Calculations on LiAsSe2 (R3m) with r2SCAN yield a hole effective mass (harmonic mean over directions) of 0.467 m0. Calculations on Fr2NbSeI5 (I4mm) with PBEsol (remark: without LO-TO splitting) yield an ω_max(Γ) of 337 cm-1. With LAK, we obtain for A15 Nb3Pt (Pm-3n) (remark: doubtful: it includes the strain energy of another functional's geometry) a formation energy from the elements of -0.5 eV/atom. With r2SCAN, we obtain for Fe3Al (Fm-3m) (+2.4% biaxial strain in the (111) plane) a net magnetization of 1.9 μB per atom. In experiments on unstrained Fe3Al (Fm-3m), the saturation moment per atom is 1.3 μB. Calculations on ScSbNi2O6 (R3) (-0.5% biaxial strain in the (11-20) plane) with HSE06 (remark: not the ground state) yield a lowest zone-centre optic mode frequency (negative when imaginary) of 180.1 cm-1. Calculations on TiV2C2 (Immm) with SevenNet-l3i5 (machine-learned potential) yield a compression modulus of 218 GPa. With revPBE0, we obtain for Ba2ZrGeO6 (Fm-3m) a theoretical minimum direct band gap of 6.528 eV. With r2SCAN, we obtain for SrBi2HfO6 (R3) (at p = 6 GPa) a lowest zone-centre optic mode frequency (negative when imaginary) of 85.41 cm-1. Calculations on SrCaAg4S4 (C2/m) with r2SCAN yield a lowest zone-centre optic mode frequency (negative when imaginary) of 40.45 cm-1. Calculations on WV2C2Si (P63/mmc) with r2SCAN yield a volume of 11 Å³/atom. With PBEsol, we obtain for Ru2CuZn (P4mm) a formation energy from the elements of 0.0 eV/atom. Calculations on Ba2N2H (C2/c) (+2% (001) biaxial strain) with LDA yield a theoretical band gap of 0.0 eV.